{"formula": "ScZrAu2Ga2", "sg": "P-6m2", "case": "(10-10) surface, ending in half a plane of Au over ScZr", "xc": "r²SCAN", "work function [eV]": 4.5}
{"formula": "cubic perovskite Br₃CsGe (310)", "case": "half a plane of Br termination above CsGeBr, from the bulk band edges", "xc": "HSE", "ionization potential [eV]": 4.4}
{"formula": "Ag2ZnSnTe4", "sg": "I-4", "case": "(110) surface, ending in AgSnTe2 over AgZnTe2 and, on the other side, ending in AgZnTe2 over AgSnTe2", "xc": "r2SCAN+rVV10", "mean surface energy [J/m²]": 0.47, "mean tensile surface stress averaged over directions [N/m]": 0.6}
{"formula": "La2Cu2O2TeS", "sg": "P4mm", "case": "La vacancy, site 1a at 0 0 0, in the growth that favours it most", "xc": "r2SCAN with HSE06 band edges", "remark": "further charges may be stable", "formation energy with Fermi level in mid gap [eV]": 0.19}
{"formula": "monoclinic MoNb₉O₂₅ (100)", "sg": "C2", "case": "O termination above Nb, O (out of NbO), half a plane of O, Nb (out of NbO), O, O and O", "xc": "r2SCAN+U", "outer atoms move out from slab middle (O) [Å]": 0.22}
{"formula": "orthorhombic Cr₂Ga₆Zr₃ (010)", "sg": "Pmmn", "case": "ZrGa₄ termination above Ga", "xc": "r²SCAN", "work function [eV]": 4.3}
{"formula": "AlSiO3", "sg": "P-31m", "case": "interstitial H, in the growth that favours it most", "xc": "r2SCAN with HSE06 band edges", "formation energy with Fermi level in mid gap [eV]": 2.66}
{"formula": "tetragonal Ba₂In₃Pd₄Sn (001)", "sg": "P-4m2", "case": "half a plane of Ba termination above In", "xc": "r²SCAN", "work function [eV]": 2.3}
{"formula": "rocksalt SnTe", "case": "neutral Te vacancy, Te-rich", "xc": "r2SCAN+rVV10", "unrelaxed formation energy [eV]": 2.70, "change of net moment [μB]": 0.0}
{"formula": "rhombohedral CdN₈Na₄U₃", "sg": "R-3m", "case": "antisite U on the Cd sublattice", "xc": "r2SCAN with HSE06 band edges", "remark": "Its formation energy is below zero at every Fermi level, so either the crystal takes up this defect in bulk, or a competing phase that would limit it isn't listed", "unpaired electrons (charge +4)": 0.00, "unpaired electrons (charge +3)": 1, "unpaired electrons (charge +2)": 0.00, "unpaired electrons (charge +1)": 3, "unpaired electrons (charge 0)": 2}
{"formula": "tetragonal AgCd₂GaSe₄ (001)", "sg": "I-42m", "case": "half a plane of Cd termination above 2 Se, from the bulk band edges", "xc": "HSE", "ionization potential [eV]": 5.8}
{"formula": "rhombohedral Ir₃ScSi₇ (0001)", "sg": "R-3c", "case": "half a plane of Sc termination above 3 Si", "xc": "r²SCAN", "surface energy [J/m2]": 1.8}
{"formula": "orthorhombic AgCoO₄Pt (101)", "sg": "Imma", "case": "half a plane of Co termination above Ag, from the bulk band edges", "xc": "r2SCAN+U", "ionization potential [eV]": 4.6}
{"formula": "hexagonal Ca₃Ge₄", "sg": "P6₃/m", "case": "In at the Ge position, site 6h at 0.37 0.06 0.25", "xc": "r2SCAN with HSE06 band edges", "unpaired electrons (charge 0)": 1, "unpaired electrons (charge -1)": 0.00}
{"formula": "corundum Al₂O₃", "sg": "R-3c", "case": "V_Al-mediated Ga_Al diffusion, q = -3", "xc": "r²SCAN", "migration barrier (in all three dimensions) [eV]": 2.38, "top of the highest hop in which the guest moves [eV]": 2.10}
{"formula": "tetragonal Ag₂BaSn₂ (001)", "sg": "I4/mmm", "case": "half a plane of Ba termination above Sn", "xc": "r²SCAN", "outer atoms move out from slab middle (Ba) [Å]": -0.47}
{"formula": "tetragonal F₂O₃Sr₂Ti", "sg": "P4/nmm", "case": "antisite F on the O sublattice, site 4f at 0.75 0.25 0.29, in the growth that favours it most", "xc": "r2SCAN with HSE06 band edges", "remark": "further charges may be stable", "formation energy with Fermi level in mid gap [eV]": -0.74}
{"formula": "CuxAg1−xGaTe2 (x = 0.9)", "sg": "I-42d", "case": "randomly mixed alloy", "xc": "HSE", "gaps to the conduction edge at other points (zone-boundary point k = (0.5, 0.5, 0)) [eV]": 1.54, "gaps to the conduction edge at other points (zone-boundary point k = (0, 0, 1)) [eV]": 1.75}
{"formula": "rhombohedral ordered Cd₀.₂Zn₀.₈Se", "sg": "R3m", "case": "Cr at the Zn position, site 3a at 0 0 0.8", "xc": "r2SCAN with HSE06 band edges", "remark": "further charges may be stable", "unpaired electrons (charge +1)": 3, "unpaired electrons (charge 0)": 4, "unpaired electrons (charge -1)": 5}
{"formula": "monoclinic Ag₂CdS₂Se₂Si (100)", "sg": "C2", "case": "half a plane of Ag termination above Se", "xc": "r²SCAN", "outer atoms move out from slab middle (Ag) [Å]": -1.18}
{"formula": "alpha-quartz GeO₂", "sg": "P3₁21", "case": "P at the Ge position complexed with Hf at the Ge position", "xc": "HSE", "remark": "the host may rearrange around Hf_Ge–P_Ge(-1); the host may rearrange around P_Ge(-1)", "binding energy (positive if they attract) (Hf_Ge(0) + P_Ge(-1) → Hf_Ge–P_Ge(-1)) [eV]": 0.80}
{"formula": "orthorhombic Bi₄BrNbO₈", "sg": "Pbcn", "case": "Br vacancy", "xc": "r2SCAN with HSE06 band edges", "remark": "By its imaginary polar vibration the perfect crystal would distort at 0 K, and these numbers are for the undistorted form", "transition level above valence band (+1/0) [eV]": 2.79, "transition level below conduction band (+1/0) [eV]": 0.00}
{"formula": "rhombohedral perovskite CrLaO₃ (10-14)", "case": "O termination above LaCrO, from the bulk band edges", "xc": "HSE", "ionization potential [eV]": 6.3}
{"formula": "wurtzite GaN", "sg": "P63mc", "case": "Si on Ga's site next to interstitial H", "xc": "HSE", "binding energy (positive if they attract) (Fermi level at the valence band's top) [eV]": -0.36, "binding energy (positive if they attract) (Fermi level at mid-gap) [eV]": -0.36, "binding energy (positive if they attract) (Fermi level at the conduction band's bottom) [eV]": 0.67, "binding energy (positive if they attract) (between neutral defects) [eV]": 1.40}
{"formula": "CuNb3O8", "sg": "P21/c", "case": "(10-2) surface, ending in O over CuO", "xc": "r²SCAN", "surface energy [J/m2]": 0.9}
{"formula": "rhombohedral F₆PdZr (10-11)", "sg": "R-3", "case": "half a plane of Pd termination above F", "xc": "r²SCAN", "surface energy [J/m2]": 0.5}
{"formula": "K3VO3S", "sg": "P21/m", "case": "F on S's site", "xc": "r2SCAN with HSE06 band edges", "transition level above valence band (+1/0) [eV]": 3.11, "transition level below conduction band (+1/0) [eV]": 1.23, "transition level above valence band (0/-1) [eV]": 3.96, "transition level below conduction band (0/-1) [eV]": 0.37}
{"formula": "rhombohedral DyRbS₂", "sg": "R-3m", "case": "S vacancy", "xc": "r2SCAN+rVV10 with HSE06 band edges", "remark": "further charges may be stable", "emission width at 300 K (hole capture at charge +1) [eV]": 0.46}
{"formula": "tetragonal Ru₂Si₂Th", "sg": "I4/mmm", "case": "dilute P solute", "xc": "r²SCAN", "remark": "it replaces Si", "heat of solution at saturation [eV]": -0.13, "change of volume [Å³ per solute atom]": -2.3}
{"formula": "wurtz-stannite Ag₂CdGeS₄", "case": "antisite Ge on the Cd sublattice", "xc": "r2SCAN with HSE06 band edges", "remark": "further charges may be stable", "emission width at 300 K (electron capture at charge +2) [eV]": 0.42}
{"formula": "monoclinic IrLiO₆Sr₃", "sg": "C2/c", "case": "neutral Li vacancy, Li-rich", "xc": "r²SCAN", "formation energy [eV]": 3.2}
{"formula": "Fe4Al3B2", "sg": "P4/mmm", "case": "neutral Fe vacancy, site 4j at 0.32 0.32 0, Fe-rich", "xc": "r²SCAN", "unrelaxed formation energy [eV]": 1.58, "change of net moment [μB]": 0.6}